ZrTi3Te4P2, neutral Ti vacancy (site 3 of 3) in a sheet, 20-atom cell; PBE; mean density of states in a window of roughly ±0.4 eV centred on EF 0.530 states/eV per atom
In2GaTe3 (P-3m1), Sn substituting for In, 25% Sn; MS2; mean density of states in a window of roughly ±0.4 eV centred on EF 0.389 states/eV per atom
Mn3Sn (P63/mmc, no. 194), Pb substitutional on Sn, 1 in 6; vdW-DF2; mean density of states in a window of roughly ±0.4 eV centred on EF 1.032 states/eV per atom; electron spin polarization in an energy window around EF 22.83 %; net μ_spin per cell 30.13 μ_B; maximum local spin moment 1.757 μ_B
HfTi6N7 (P-1, no. 2); r²SCAN; mean density of states in a window of roughly ±0.4 eV centred on EF 0.402 states/eV per atom
hcp zinc; LDA; mean density of states in a window of roughly ±0.4 eV centred on EF 0.186 states/eV per atom
Ti3TaSi8 (Cm); r²SCAN; mean density of states in a window of roughly ±0.4 eV centred on EF 0.303 states/eV per atom
Ba2PtAuAs2 (Amm2); vdW-DF2 (remark: doubtful); mean density of states in a window of roughly ±0.4 eV centred on EF 0.316 states/eV per atom
Fe3CoB4 (Pm, no. 6), P substitutional on B (site 3 of 4), 6.25% P; PBE; mean density of states in a window of roughly ±0.4 eV centred on EF 0.752 states/eV per atom; electron spin polarization in an energy window around EF -53.83 %; net μ_spin per cell 11.67 μ_B; maximum local spin moment 1.428 μ_B